{"compound": "AgIn4", "space_group": "I4/m", "system": "(001) surface, 7.3 Å film", "method": "hybrid DFT (HSE06)", "remark": "doubtful: the cell's symmetry or starting geometry may have kept it from a lower structure", "work function [eV]": 4.13}
{"compound": "tetragonal Zn3NiZr4", "space_group": "P4/mmm", "method": "DFT (PBEsol)", "calculated band gap [eV]": 0.00}